First-principles data

SeS2 in C2 / r2SCAN+rVV10 / ΔEf: 0.05 eV atom⁻¹
Pt2InSb in No. 187 / r2SCAN / crystal density: 12.76 g/cc / E_compound − E_competing phases: -1 meV atom⁻¹ / atomization energy per atom: 4.65 eV atom⁻¹ / Fermi-level density of states: 0.36 per eV per atom
Sc2Os in I4/mmm, (001) surface / r2SCAN / E_vac − EF: 3.30 eV
Rh2GeSi in No. 26 / r2SCAN / crystal density: 8.87 g/cc / E_compound − E_competing phases: 23 meV atom⁻¹ / atomization energy per atom: 5.54 eV atom⁻¹ / Fermi-level density of states: 0.38 per eV per atom